Simulation summary

compound; symmetry; system; theory; atomic volume [Å^3/atom]
ZnMg3S3Te; #160; -; PET-MAD-S 1.6 (machine-learned potential); 24.2
K2CdBr2Cl2; C2/m; -; MS0; 31.1
Zn2NaKP2; #164; -; r²SCAN; 21.8
WZrGe; #189; -; r²SCAN; 17.4
Ga2Al2P3As; #156; -; LDA; 20.4
AlIn2As3; #156; -; GGA-PBEsol; 26.3
NbWTa2; #216; -; r²SCAN; 17.4
La3CdO; #221; -; r2SCAN+D3(BJ); 25.8
CuAgNiCo; #25; -; HSE06; 13.7
AgCu8; I4/mmm; -; HSEsol; 12.1
PdBaGe3; #107; -; r2SCAN-L; 22.2
NbAl2; P6/mmm; -; mBEEF; 15.9
CaSr3K2Rb2P4; #42; -; MACE-MPA-0+D3(BJ) (machine-learned potential); 33.4
Ni3MgB; #221; -; LAK; 11.6
Ga4SbPBi2; #82; -; GGA-PBEsol; 27.5
VMo2Si3; #38; -; SevenNet-l3i5 (machine-learned potential); 13.6
ZrBa6Se2S6; #225; -; GGA-PBEsol; 32.9
SrClBr; #166; biaxially strained by -1% in the (11-20) plane; PET-MAD-S 1.6 (machine-learned potential); 30.8
Ga4InAsSb4; #160; -; BEEF-vdW; 30.7
BaMgAs2; P-6m2; -; SevenNet-0 (machine-learned potential); 28.4
Al2MnCr3; #99; -; rSCAN; 12.0
LiAuCa; #44; under 1.5 GPa; HSE06; 21.7
In4NP2As; #25; -; r2SCAN+rVV10+SOC; 23.1
Ba2AlAu; Amm2; -; MACE-MPA-0 (machine-learned potential); 35.8